Calculated properties

Formula & System & Functional & Remark & Result \\
\hline
aqueous oxidation of the Si-Si bond of SiH2-SiH2 in the ring SiH2(SiH2)5 (a cluster model of amorphous silicon) by peracetic acid & 3 additional explicit water molecules, 1 M etchant, single-step oxidation & ωB97M-V/C-PCM//B3LYP-D4 & this method missed its lab check & Gibbs energy of the reactant complex relative to the separated reactants (25 °C) 31.4 kJ/mol; Gibbs energy of the transition state relative to the separated reactants (2 Si-O bonds form, Si-Si breaks, O-O breaks and 4 H transfers, 25 °C) 128.0 kJ/mol; Gibbs energy of the product complex relative to the separated reactants (25 °C) -449.6 kJ/mol \\
Si–C bond cleavage in the low-k organosilicate cluster model Si(OSiH3)2(OH)–CH3 by OH⁻ with N(CH3)4⁺ in aqueous solution & associative route in 1 M pre-associated etchant with 3 extra explicit solvent waters & LC-ωPBE-D3(BJ)/SMD//B3LYP-D4 & this method missed its lab check & Gibbs energy of the reactant complex relative to the separated reactants (25 °C) -17.0 kJ/mol; Gibbs energy of the first transition state relative to the separated reactants (Si-O forms, 25 °C) 55.3 kJ/mol; Gibbs energy of the intermediate relative to the separated reactants (adduct, 25 °C) 26.1 kJ/mol; Gibbs energy of the second transition state relative to the separated reactants (Si-C breaks and H transfer, 25 °C) 137.1 kJ/mol; Gibbs energy of the product complex relative to the separated reactants (25 °C) -97.6 kJ/mol \\
oxidation by aqueous H2O2 plus HF of the Si-Si back bond of SiH-Si at a corner of an H-capped Si10 cluster ((111) model) & 3 additional explicit water molecules, 1 M preassociated etchant, single-step oxidation & ωB97M-V/C-PCM//B3LYP-D4 & this method missed its lab check & Gibbs energy of the reactant complex relative to the separated reactants (25 °C) 30.0 kJ/mol; Gibbs energy of the transition state relative to the separated reactants (2 Si-O bonds form, Si-Si breaks, O-O breaks and 4 H transfers, 25 °C) 146.5 kJ/mol; Gibbs energy of the product complex relative to the separated reactants (25 °C) -444.9 kJ/mol \\
F⁻-mediated scission of Si-N in Si(NH2)2-NH of ring Si(NH2)2NH(SiH2NH)3 (cluster model for silicon nitride) in water & 3 additional explicit water molecules, 1 M etchant, associative mechanism & LC-ωPBE-D3(BJ)/SMD//B3LYP-D4 & this method missed its lab check & Gibbs energy of the reactant complex relative to the separated reactants (25 °C) 25.5 kJ/mol; Gibbs energy of the first transition state relative to the separated reactants (Si-F forms, 25 °C) 76.4 kJ/mol; Gibbs energy of the first intermediate relative to the separated reactants (adduct, 25 °C) 43.4 kJ/mol; Gibbs energy of the second transition state relative to the separated reactants (H transfer, 25 °C) 92.2 kJ/mol; Gibbs energy of the second intermediate relative to the separated reactants (adduct, 25 °C) 86.7 kJ/mol; Gibbs energy of the third intermediate relative to the separated reactants (adduct, 25 °C) 87.0 kJ/mol \\
the aqueous cleavage of the Si-N bond of SiF3-NHSiH3 (a cluster model of silicon nitride) by OH⁻ & 2 further explicit waters, etchant at 1 mol/L, associative path & DLPNO-CCSD(T)/CBS//B3LYP-D4 plus ωB97M-V/SMD solvation & this method missed its lab check & Gibbs energy of the reactant complex relative to the separated reactants (25 °C) -5.2 kJ/mol; Gibbs energy of the first transition state relative to the separated reactants (Si-O forms and H transfer, 25 °C) 23.2 kJ/mol; Gibbs energy of the first intermediate relative to the separated reactants (adduct, 25 °C) -82.1 kJ/mol; Gibbs energy of the second transition state relative to the separated reactants (H transfer, 25 °C) -17.7 kJ/mol; Gibbs energy of the second intermediate relative to the separated reactants (adduct, 25 °C) -20.9 kJ/mol; Gibbs energy of the product complex relative to the separated reactants (25 °C) -103.3 kJ/mol \\
Ge-Si bond breaking by OH⁻(aq) in SiGe modeled as a GeH2(SiH3)-SiH3 cluster & microsolvated by 2 additional H2O, c(etchant) = 1 mol/L, direct path without an adduct & PBE0-D3(BJ)/SMD//B3LYP-D4 & this method missed its lab check & Gibbs energy of the reactant complex relative to the separated reactants (25 °C) 27.7 kJ/mol; Gibbs energy of the first transition state relative to the separated reactants (Ge-O forms and Ge-Si breaks, 25 °C) 102.8 kJ/mol; Gibbs energy of the intermediate relative to the separated reactants (with the bond broken and a new group on the center, 25 °C) 96.0 kJ/mol; Gibbs energy of the second transition state relative to the separated reactants (H transfer, 25 °C) 101.1 kJ/mol; Gibbs energy of the product complex relative to the separated reactants (25 °C) 38.7 kJ/mol \\
germanium Ge-Ge bond oxidation (aqueous, oxidizer H2O2, cluster model GeH2(GeH3)-GeH3) & no supplementary explicit waters, 1 mol·L⁻¹ etchant, one-step oxidation pathway & r2SCAN-D4/SMD//B3LYP-D4 & this method missed its lab check & Gibbs energy of the reactant complex relative to the separated reactants (25 °C) 22.3 kJ/mol; Gibbs energy of the product complex relative to the separated reactants (25 °C) -328.1 kJ/mol \\
oxidative reaction of H2O2 with the Si–H bond of the silicon model cluster Si(SiH3)3–H in aqueous medium & 1 M etchant, +2 explicit H2O, multi-step oxidation & r2SCAN-D4/SMD//B3LYP-D4 & this method missed its lab check & Gibbs energy of the reactant complex relative to the separated reactants (25 °C) 26.8 kJ/mol; Gibbs energy of the first transition state relative to the separated reactants (Si-O forms, 25 °C) 118.7 kJ/mol; Gibbs energy of the intermediate relative to the separated reactants (adduct, 25 °C) 107.3 kJ/mol; Gibbs energy of the second transition state relative to the separated reactants (H-O forms, Si-H breaks and O-O breaks, 25 °C) 104.4 kJ/mol; Gibbs energy of the product complex relative to the separated reactants (25 °C) -381.4 kJ/mol \\
wet H3PO4 + H3O⁺ etching of the Si–O bond in Si(OH)2–O of the cyclic strained-SiO2 model Si(OH)2O(SiH2O), aqueous & associative route in 1 M pre-associated etchant with 3 extra explicit solvent waters & LC-ωPBE-D3(BJ)/SMD//B3LYP-D4 & this method missed its lab check & Gibbs energy of the reactant complex relative to the separated reactants (25 °C) 27.1 kJ/mol; Gibbs energy of the first transition state relative to the separated reactants (Si-O forms, 25 °C) 34.3 kJ/mol; Gibbs energy of the intermediate relative to the separated reactants (adduct, 25 °C) 6.6 kJ/mol; Gibbs energy of the second transition state relative to the separated reactants (Si-O breaks and H transfer, 25 °C) 3.2 kJ/mol; Gibbs energy of the product complex relative to the separated reactants (25 °C) -71.1 kJ/mol \\
HF2⁻-mediated Si–Si scission of Si(OH)3-Si(OH)3 (a cluster representing silicon) in aqueous medium & 3 additional explicit water molecules, 1 M etchant, associative mechanism & PBE0-D3(BJ)/SMD//B3LYP-D4 & this method missed its lab check & Gibbs energy of the reactant complex relative to the separated reactants (25 °C) -0.1 kJ/mol; Gibbs energy of the first transition state relative to the separated reactants (Si-F forms, 25 °C) 30.9 kJ/mol; Gibbs energy of the first intermediate relative to the separated reactants (adduct, 25 °C) 17.5 kJ/mol; Gibbs energy of the second transition state relative to the separated reactants (Si-Si breaks, 25 °C) 73.6 kJ/mol; Gibbs energy of the second intermediate relative to the separated reactants (with the bond broken and a new group on the center, 25 °C) 36.7 kJ/mol; Gibbs energy of the third transition state relative to the separated reactants (H transfer, 25 °C) 38.9 kJ/mol \\
oxidation of the Si-Si bond of SiH2-Si by H2O2 with HCl in water, on an edge of a ten-atom silicon cage capped with H as on a (100) face (cluster model) & 3 additional explicit water molecules, 1 M preassociated etchant, single-step oxidation & r2SCAN-D4/SMD//B3LYP-D4 & this method missed its lab check & Gibbs energy of the reactant complex relative to the separated reactants (25 °C) 31.7 kJ/mol; Gibbs energy of the transition state relative to the separated reactants (2 Si-O bonds form, Si-Si breaks, O-O breaks and 2 H transfers, 25 °C) 102.2 kJ/mol; Gibbs energy of the product complex relative to the separated reactants (25 °C) -434.5 kJ/mol \\
H3PO4-induced Ti–O bond scission in Ti(OSiH3)2(OH)-OSiH3 (a cluster representing titanium silicate) in water & 3 additional explicit H₂O, etchant at 1 mol L⁻¹, path starting with binding of the new group at the metal center & ωB97M-V/C-PCM//B3LYP-D4 & this method missed its lab check; includes the metal's uptake of water; the metal may hold too few waters; forms with a further bridge, which can be much lower, were left out & Gibbs energy of the reactant complex relative to the separated reactants (25 °C) -4.3 kJ/mol; Gibbs energy of the first transition state relative to the separated reactants (Ti-O forms, 25 °C) 28.6 kJ/mol; Gibbs energy of the first intermediate relative to the separated reactants (with the bond whole and a new group other than water on the metal, 25 °C) -32.2 kJ/mol; Gibbs energy of the second intermediate relative to the separated reactants (with the bond whole and a new group other than water on the metal, 25 °C) -15.2 kJ/mol; Gibbs energy of the product complex relative to the separated reactants (25 °C) -7.1 kJ/mol \\
Si-Ge bond breaking by HF2⁻(aq) in SiGe modeled as a Si(OH)3-Ge(GeH3)3 cluster & 3 additional explicit water molecules, 1 M etchant, associative mechanism & LC-ωPBE-D3(BJ)/SMD//B3LYP-D4 & this method missed its lab check & Gibbs energy of the reactant complex relative to the separated reactants (25 °C) 2.8 kJ/mol; Gibbs energy of the first transition state relative to the separated reactants (Si-F forms, 25 °C) 58.0 kJ/mol; Gibbs energy of the first intermediate relative to the separated reactants (adduct, 25 °C) 28.3 kJ/mol; Gibbs energy of the second transition state relative to the separated reactants (Si-Ge breaks, 25 °C) 48.4 kJ/mol; Gibbs energy of the second intermediate relative to the separated reactants (with the bond broken and a new group on the center, 25 °C) 21.4 kJ/mol; Gibbs energy of the third transition state relative to the separated reactants (3 H transfers, 25 °C) 39.3 kJ/mol \\
the aqueous cleavage of the Si-Sb bond of SiH2(OH)-SbH2 (a cluster model of antimony-doped silicon) by HF2⁻ with NH4⁺ & 3 further explicit waters, etchant at 1 mol/L, its parts already together, associative path & ωB97M-V/SMD//B3LYP-D4 & this method missed its lab check & Gibbs energy of the reactant complex relative to the separated reactants (25 °C) 25.6 kJ/mol; Gibbs energy of the first transition state relative to the separated reactants (Si-F forms, 25 °C) 48.7 kJ/mol; Gibbs energy of the first intermediate relative to the separated reactants (adduct, 25 °C) 36.1 kJ/mol; Gibbs energy of the second transition state relative to the separated reactants (Si-Sb breaks, 25 °C) 36.8 kJ/mol; Gibbs energy of the second intermediate relative to the separated reactants (with the bond broken and a new group on the center, 25 °C) 26.6 kJ/mol; Gibbs energy of the product complex relative to the separated reactants (25 °C) -80.4 kJ/mol \\
aqueous reaction of OH⁻ and N(CH3)4⁺ with Si(NH2)F2-N(SiH3)2 (a model cluster for Si3N4) that breaks the Si–N bond & associative route in 1 M pre-associated etchant with 3 extra explicit solvent waters & PBE0-D3(BJ)/SMD//B3LYP-D4 & this method missed its lab check & Gibbs energy of the reactant complex relative to the separated reactants (25 °C) 23.7 kJ/mol; Gibbs energy of the first transition state relative to the separated reactants (Si-O forms and H transfer, 25 °C) 41.9 kJ/mol; Gibbs energy of the first intermediate relative to the separated reactants (adduct, 25 °C) -49.8 kJ/mol; Gibbs energy of the second transition state relative to the separated reactants (Si-O forms and 2 H transfers, 25 °C) 16.5 kJ/mol; Gibbs energy of the second intermediate relative to the separated reactants (adduct, 25 °C) -44.5 kJ/mol; Gibbs energy of the third intermediate relative to the separated reactants (adduct, 25 °C) 4.6 kJ/mol \\
Hf–O bond-breaking reaction of Hf(OH)3-OHf(OH)3 (HfO2 cluster model) in water with NH2OH as the O-nucleophile & 3 additional explicit H₂O, etchant at 1 mol L⁻¹, path starting with binding of the new group at the metal center & r2SCAN-D4/SMD//B3LYP-D4 & this method missed its lab check; includes the metal's uptake of water; the metal may hold too few waters; forms with a further bridge, which can be much lower, were left out & Gibbs energy of the reactant complex relative to the separated reactants (25 °C) -83.7 kJ/mol; Gibbs energy of the first transition state relative to the separated reactants (Hf-O forms, 25 °C) -70.9 kJ/mol; Gibbs energy of the intermediate relative to the separated reactants (with the bond whole and a new group other than water on the metal, 25 °C) -114.3 kJ/mol; Gibbs energy of the second transition state relative to the separated reactants (Hf-O breaks, 25 °C) -64.9 kJ/mol; Gibbs energy of the product complex relative to the separated reactants (25 °C) -83.3 kJ/mol \\
the aqueous cleavage of the Si-O bond of SiF-O at a corner of the cube Si8O12, whose other corners bear H (a cluster model of SiO2) by HF2⁻ & 3 further explicit waters, etchant at 1 mol/L, associative path & PBE0-D3(BJ)/SMD//B3LYP-D4 & this method missed its lab check & Gibbs energy of the reactant complex relative to the separated reactants (25 °C) 33.2 kJ/mol; Gibbs energy of the first transition state relative to the separated reactants (Si-F forms, 25 °C) 52.1 kJ/mol; Gibbs energy of the first intermediate relative to the separated reactants (adduct, 25 °C) 34.7 kJ/mol; Gibbs energy of the second transition state relative to the separated reactants (Si-F forms and H transfer, 25 °C) 58.6 kJ/mol; Gibbs energy of the second intermediate relative to the separated reactants (adduct, 25 °C) 47.7 kJ/mol; Gibbs energy of the third intermediate relative to the separated reactants (adduct, 25 °C) 36.0 kJ/mol \\
the aqueous cleavage of the Si-F bond of Si(OH)3-F by acid hydrolysis with H3O⁺ & 2 further explicit waters, etchant at 1 mol/L, associative path & DLPNO-CCSD(T)/CBS//B3LYP-D4 plus ωB97M-V/SMD solvation & this method missed its lab check; probably too high, as the hydronium must stay beside the bond & Gibbs energy of the reactant complex relative to the separated reactants (25 °C) 25.1 kJ/mol; Gibbs energy of the first transition state relative to the separated reactants (Si-O forms, 25 °C) 60.6 kJ/mol; Gibbs energy of the intermediate relative to the separated reactants (adduct, 25 °C) 58.7 kJ/mol; Gibbs energy of the second transition state relative to the separated reactants (Si-F breaks and 2 H transfers, 25 °C) 97.4 kJ/mol; Gibbs energy of the product complex relative to the separated reactants (25 °C) 71.2 kJ/mol \\
the aqueous oxidation of the Si-H bond of Si(SiH3)2(OH)-H (a cluster model of silicon) by H2O2 with NH3 & 3 further explicit waters, etchant at 1 mol/L, its parts already together, multistep oxidation & r2SCAN-D4/SMD//B3LYP-D4 & this method missed its lab check & Gibbs energy of the reactant complex relative to the separated reactants (25 °C) 7.9 kJ/mol; Gibbs energy of the first transition state relative to the separated reactants (Si-O forms and H transfer, 25 °C) 30.3 kJ/mol; Gibbs energy of the intermediate relative to the separated reactants (adduct, 25 °C) 25.9 kJ/mol; Gibbs energy of the second transition state relative to the separated reactants (H-O forms, Si-H breaks and O-O breaks, 25 °C) 47.5 kJ/mol; Gibbs energy of the product complex relative to the separated reactants (25 °C) -420.2 kJ/mol \\
the aqueous oxidation of the Si-H bond of Si(OH)-H on an edge of a ten-atom cage cut from silicon and capped with H, as on a (100) face (a cluster model of silicon) by H2O2 with NH3 & 3 further explicit waters, etchant at 1 mol/L, its parts already together, multistep oxidation & PBE0-D3(BJ)/SMD//B3LYP-D4 & this method missed its lab check & Gibbs energy of the reactant complex relative to the separated reactants (25 °C) 8.5 kJ/mol; Gibbs energy of the first transition state relative to the separated reactants (Si-O forms and H transfer, 25 °C) 46.2 kJ/mol; Gibbs energy of the intermediate relative to the separated reactants (adduct, 25 °C) 35.4 kJ/mol; Gibbs energy of the second transition state relative to the separated reactants (H-O forms, Si-H breaks, O-O breaks and H transfer, 25 °C) 66.1 kJ/mol; Gibbs energy of the product complex relative to the separated reactants (25 °C) -420.1 kJ/mol \\
aqueous-phase hydrolysis of the Si-C linkage by H3O⁺ in the Si(OH)3-CH3 cluster representing a low-κ organosilicate dielectric & 6 extra explicit H2O, [etchant] = 1 M, dissociative mechanism & r2SCAN-D4/SMD//B3LYP-D4 & this method missed its lab check; probably too high, as the hydronium must stay beside the bond & Gibbs energy of the reactant complex relative to the separated reactants (25 °C) 14.0 kJ/mol; Gibbs energy of the first transition state relative to the separated reactants (Si-C breaks and H transfer, 25 °C) 155.2 kJ/mol; Gibbs energy of the first intermediate relative to the separated reactants (with the bond broken and nothing in its place, 25 °C) 125.8 kJ/mol; Gibbs energy of the second transition state relative to the separated reactants (H transfer, 25 °C) 124.0 kJ/mol; Gibbs energy of the second intermediate relative to the separated reactants (with the bond broken and nothing in its place, 25 °C) 113.5 kJ/mol; Gibbs energy of the product complex relative to the separated reactants (25 °C) -72.2 kJ/mol \\
the aqueous cleavage of the Si-O bond of Si(CH3)(OH)2-OSi(OH)3 (a cluster model of a low-k organosilicate) by water (helped by NH3) & 3 further explicit waters, etchant at 1 mol/L, associative path & ωB97M-V/SMD//B3LYP-D4 & this method missed its lab check & Gibbs energy of the reactant complex relative to the separated reactants (25 °C) 8.6 kJ/mol; Gibbs energy of the first transition state relative to the separated reactants (Si-O forms, 25 °C) 68.9 kJ/mol; Gibbs energy of the intermediate relative to the separated reactants (adduct, 25 °C) 60.8 kJ/mol; Gibbs energy of the second transition state relative to the separated reactants (Si-O breaks, 25 °C) 71.8 kJ/mol; Gibbs energy of the product complex relative to the separated reactants (25 °C) 27.6 kJ/mol \\
the aqueous cleavage of the Ge-Ge bond of GeH3-GeH3 (a cluster model of germanium) by HF with H3O⁺ & 3 further explicit waters, etchant at 1 mol/L, its parts already together, direct path with no adduct & ωB97M-V/SMD//B3LYP-D4 & this method missed its lab check & Gibbs energy of the reactant complex relative to the separated reactants (25 °C) 30.7 kJ/mol; Gibbs energy of the product complex relative to the separated reactants (25 °C) 14.3 kJ/mol \\